Computed values

At the DFT (PBEsol) level, ordered In0.5Ga0.5As (space group #156) (+2.4% biaxial strain in the (10-10) plane) shows an atomic volume of 26 Å^3/atom.